Ga3P2As [No. 119] by GFN1-xTB (tight binding) -> cell volume per atom 23 Å3/atom
ScInSe2 [No. 38] by PBEsol -> cell volume per atom 22 Å3/atom
ZrTi3N2 [Amm2] by HSE06 -> cell volume per atom 13 Å3/atom
CaAg2S2 [No. 141] by HSE06 -> cell volume per atom 22 Å3/atom
ZnPdCuSn [No. 119] by LDA -> cell volume per atom 15 Å3/atom
GaAl4N5 [No. 71] by SCAN+rVV10 -> cell volume per atom 8 Å3/atom
RuCu2Ag [No. 216] by TM -> cell volume per atom 14 Å3/atom
Al4AsSbBi2 [P2/m], at 2 GPa by PBEsol -> cell volume per atom 22 Å3/atom